formula & symmetry & method & remark & excess enthalpy over a mechanical mixture of Pbca ZrO$_2$ and Pbca SnO$_2$ [meV per atom] \\
\hline
Zr$_5$Sn$_3$O$_{16}$ & P1, No. 1 & HSE06 & doubtful: it includes the strain energy of another functional's geometry & 12.28 \\